Simulation summary

Compound	System	Functional	Remark	Result
anion-doped polar o-HfO$_{2}$ with 3.12% of the anion sites occupied by N and 1.56% of the O sites vacant as charge compensation	-2% biaxially strained single-domain (001) film, Hf$_{32}$O$_{61}$N$_{2}$ cell, axes 1 and 3 along the long axis and the fluorite-referenced polarization, respectively	DFT (r2SCAN)	not checked against measurements	C$_{11}$ 466 GPa; C$_{22}$ 425 GPa; C$_{33}$ 450 GPa; C$_{23}$ 158 GPa; C$_{13}$ 142 GPa; C$_{12}$ 201 GPa
Se-substituted polar orthorhombic HfO$_{2}$ (Pca2_1) with Se on 1.56% of the anion sites	zero external stress, Hf$_{32}$O$_{63}$Se periodic cell, one domain, index 1 for the long axis and 3 for the polar axis, pointing along P relative to fluorite	DFT (r2SCAN)	not checked against measurements	C$_{11}$ 374 GPa; C$_{22}$ 397 GPa; C$_{33}$ 388 GPa; C$_{23}$ 129 GPa; C$_{13}$ 105 GPa; C$_{12}$ 146 GPa
cation–anion codoped Pca2₁ Hf$_{0.5}$Zr$_{0.5}$O$_{2}$ (Sc on 3.12% of cation sites, F on 1.56% of anion sites)	zero stress, single Zr$_{16}$Hf$_{15}$ScO$_{63}$F SQS, single domain, axis 1 ∥ long axis, axis 3 ∥ P (fluorite reference)	DFT-LDA	not checked against measurements	C$_{11}$ 414 GPa; C$_{22}$ 402 GPa; C$_{33}$ 387 GPa; C$_{23}$ 136 GPa; C$_{13}$ 131 GPa; C$_{12}$ 168 GPa
Pca2₁ Hf$_{0.5}$Zr$_{0.5}$O$_{2}$ with Ge on 6.25% and Ce on 6.25% of the cation sites	zero stress, single Hf$_{14}$Zr$_{14}$Ge$_{2}$Ce$_{2}$O$_{64}$ SQS, single domain, axis 1 ∥ long axis, axis 3 ∥ P (fluorite reference)	DFT (PBEsol)	not checked against measurements	C$_{11}$ 298 GPa; C$_{22}$ 362 GPa; C$_{33}$ 366 GPa; C$_{23}$ 132 GPa; C$_{13}$ 104 GPa; C$_{12}$ 120 GPa
wurtzite ZnS with 33.3% Mg on the cation sublattice	σ = 0, monodomain, single SQS configuration, Zn$_{32}$Mg$_{16}$S$_{48}$	r²SCAN+rVV10	not checked against measurements	C$_{11}$ 113 GPa; C$_{12}$ 58 GPa; C$_{13}$ 48 GPa; C$_{33}$ 128 GPa; C$_{44}$ 24 GPa
Lu-substituted polar orthorhombic HfO$_{2}$ with Lu on 6.25% of cation sites and 1.56% of the O sites vacant to compensate it	biaxially strained (+2%) (111) film, one Hf$_{30}$Lu$_{2}$O$_{63}$ special quasi-random supercell, monodomain state, direction 1 the long axis and direction 3 the polar axis, with P measured from fluorite	DFT (PBEsol)	not checked against measurements	C$_{11}$ 299 GPa; C$_{22}$ 365 GPa; C$_{33}$ 367 GPa; C$_{23}$ 113 GPa; C$_{13}$ 84 GPa; C$_{12}$ 110 GPa
wurtzite GaN with Be on 25% of the cation sites and Zr on 25% of the cation sites	stress-free, one quasi-random Ga24Be12Zr12N48 cell, single domain	DFT (r2SCAN)	not checked against measurements	C$_{11}$ 251 GPa; C$_{12}$ 125 GPa; C$_{13}$ 112 GPa; C$_{33}$ 255 GPa; C$_{44}$ 85 GPa
S-substituted polar orthorhombic HfO$_{2}$ (Pca2_1) with S on 6.25% of the anion sites	zero external stress, Hf$_{32}$O$_{60}$S$_{4}$ periodic cell, one domain, index 1 for the long axis and 3 for the polar axis, pointing along P relative to fluorite	r²SCAN+rVV10	not checked against measurements	C$_{11}$ 382 GPa; C$_{22}$ 354 GPa; C$_{33}$ 345 GPa; C$_{23}$ 130 GPa; C$_{13}$ 113 GPa; C$_{12}$ 174 GPa
wurtzite Zn$_{0.67}$Mg$_{0.33}$O with gallium substituted on 8.33% of cation sites and a compensating cation-vacancy concentration of 4.17% of cation sites	σ = 0, monodomain, single SQS configuration, Zn$_{26}$Mg$_{16}$Ga$_{4}$O$_{48}$	hybrid DFT (HSE06)	not checked against measurements	C$_{11}$ 197 GPa; C$_{12}$ 106 GPa; C$_{13}$ 92 GPa; C$_{33}$ 157 GPa; C$_{44}$ 45 GPa
polar orthorhombic (Pca21) ZrO2 with Ho on 12.5% of the cation sites and compensating vacancies on 3.12% of the O sites	stress-free, one quasi-random Zr28Ho4O62 cell, single domain, axis 1 the long one and 3 along the polarization as counted from fluorite	DFT (PBEsol)	not checked against measurements; a more distorted form of the stress-free polar phase is lower	C$_{11}$ 331 GPa; C$_{22}$ 350 GPa; C$_{33}$ 361 GPa; C$_{23}$ 130 GPa; C$_{13}$ 118 GPa; C$_{12}$ 141 GPa
Pca2₁ HfO$_{2}$ with Mg on 3.12% and W on 3.12% of the cation sites	zero stress, single Hf$_{30}$MgWO$_{64}$ SQS, single domain, axis 1 ∥ long axis, axis 3 ∥ P (fluorite reference)	DFT (PBEsol)	not checked against measurements	C$_{11}$ 366 GPa; C$_{22}$ 386 GPa; C$_{33}$ 378 GPa; C$_{23}$ 126 GPa; C$_{13}$ 109 GPa; C$_{12}$ 142 GPa
tin-doped Hf$_{0.5}$Zr$_{0.5}$O$_{2}$ in the polar Pca2_1 phase, Sn on 6.25% of cation sites	biaxially strained (-2%) (111) film, one Hf$_{15}$Zr$_{15}$Sn$_{2}$O$_{64}$ special quasi-random supercell, monodomain state, direction 1 the long axis and direction 3 the polar axis, with P measured from fluorite	DFT-LDA	not checked against measurements	C$_{11}$ 448 GPa; C$_{22}$ 416 GPa; C$_{33}$ 381 GPa; C$_{23}$ 143 GPa; C$_{13}$ 146 GPa; C$_{12}$ 195 GPa